Computed values

At the GGA-PBE level, Pt2LaB (P6222) (biaxially strained by +1.5% in the (0001) plane) shows a (0001) out-of-plane strain of -2.106 %. At the GGA-PBE level, NiAs-type MoN (P63/mmc) (+1% biaxial strain in the (0001) plane) shows a (0001) out-of-plane strain of -0.558 %. At the GGA-PBEsol level, Ga4InP2Sb3 (R3m) (biaxially strained by -1.5% in the (0001) plane) shows a (0001) out-of-plane strain of 0.744 %. At the GGA-PBE level, Y2MgTe4 (P-6m2) (biaxially strained by +2% in the (0001) plane) shows a (0001) out-of-plane strain of -1.022 %. At the GGA-PBE level, HgCd2S3 (P3m1) (biaxially strained by +1% in the (0001) plane) shows a (0001) out-of-plane strain of -0.818 %. At the GGA-PBE level, NiFe2 (P-3m1) (biaxially strained by +2% in the (0001) plane) shows a (0001) out-of-plane strain of -1.214 %. According to GGA-PBEsol, Al6P5N (P31m) (+2.4% biaxial strain in the (0001) plane) has a (0001) out-of-plane strain of -1.241 %. At the GGA-PBEsol level, SiGe3 (P3m1) (+2% biaxial strain in the (0001) plane) shows a (0001) out-of-plane strain of -0.653 %. At the GGA-PBE level, AlPO4 (P63mc) (+2.4% biaxial strain in the (0001) plane) shows a (0001) out-of-plane strain of -1.863 %. At the GGA-PBEsol level, SnCu3CdSiO8 (R3m) (biaxially strained by -2% in the (0001) plane) shows a (0001) out-of-plane strain of 2.654 %. According to GGA-PBE, Hf3N2 (R3m) (biaxially strained by +0.75% in the (0001) plane) has a (0001) out-of-plane strain of -0.518 %. At the GGA-PBEsol level, AlTaTiC (P-3m1) (biaxially strained by +3% in the (0001) plane) shows a (0001) out-of-plane strain of -1.807 %. At the PBE+D3(BJ) level, ReMoS2Se2 (P-6m2) (biaxially strained by -0.8% in the (0001) plane) shows a (0001) out-of-plane strain of 0.577 %. According to GGA-PBE, Al4As3Sb (R3m) (biaxially strained by -2% in the (0001) plane) has a (0001) out-of-plane strain of 1.014 %. According to r²SCAN, GaZn2CuSe4 (R3m) (biaxially strained by -1% in the (0001) plane) has a (0001) out-of-plane strain of 0.702 %. At the GGA-PBE level, GaInPAs (R3m) (biaxially strained by +1.5% in the (0001) plane) shows a (0001) out-of-plane strain of -0.706 %.